[r2SCAN+rVV10] amorphous SiO2 with 4.1 OH per nm², etch step (*O)SiCl3 + HCl(g) + H2O(g) → *OH + H2O(g) + SiCl4(g) (HCl breaking the last Si-O back bond, with H2O as the proton's relay; once the site has reacted with 2 HCl), at the Si that starts bonded to O at 1.61, Cl at 2.01, Cl at 2.03 and Cl at 2.04 Å, whose 1.61 Å bond breaks, 1.45 nm² cell (remark: this method missed its lab check on barriers; a proton is already shared or passed in the adsorbed state; one patch of a glass that a learned potential made; one site of one small amorphous model; the surface is metastable, as it has a lower form): activation energy from the adsorbed state = 1.29 eV, overall reaction barrier, taken as the greatest climb from any state to a later one on the energy profile including desorption = 1.44 eV
[HSE06-D3(BJ)//r2SCAN+rVV10] clean Si(100) surface in the p(2×2) buckled-dimer reconstruction, etch step CH3Cl(g) → CH3 (on 1 Si) + Cl (on 1 Si) (CH3Cl breaking its C-Cl bond), periodic surface cell, 1.18 nm² in area (remark: not checked against measurements): activation energy from the adsorbed state = 0.25 eV, transition state energy with respect to the separated reactants = -0.45 eV, Ea,rev = 2.77 eV